Computed values

1. TiSi₂ (Strukturbericht C54), (131) twin boundary, Sn on Ti site, one solute atom per 0.73 nm², with a the shortest axis and c the longest: RPBE (remark: not checked against measurements; may depend strongly on the coverage) ΔW_sep per solute atom (Rice-Wang), solute at the most stable site of either fracture surface, negative for embrittlement -2.91 eV
2. clean Cu(111), one impact of a neutral 25 eV Cl atom, incident along the normal, on a line that passes 0.71 Å from Cu at the top and 1.90 Å from Cu at the top, slab at 0 K, depths below the host's highest atom, negative above it: r²SCAN molecular dynamics (remark: one trajectory, not a mean) ΔPE at 511.8 fs 5.69 eV
3. monoclinic HfO2 (P21/c), Cr on Hf's site, charge -1, 3 unpaired electrons, no free-carrier scattering, 1e20 defects/cm³, averaged over directions: HSE06 (partly with r²SCAN force constants) + T-matrix and Boltzmann transport (remark: the same calculation in r2SCAN missed its lab check on dopants that give free carriers; the defect's scattering is probably a little low; leaves out scattering by the defect's spin or reorientation; the host's anharmonic force constants fit less well than usual) κ_L (300 K, defect IFC perturbation only) 11.9 W/m·K
4. diamond cubic Si, Liᵢ-Pt(Si), charge -1, spin 1, about Cs symmetry, nucleus: Si with 4 Si at 2.35 to 2.37 Å, 3.72 Å from the atom with the most spin, mean of 2 alike: r²SCAN on HSE06 geometries (remark: the ground state is unsure; sensitive to the k-mesh) spin density integrated over the atom's Voronoi cell 0.039 electrons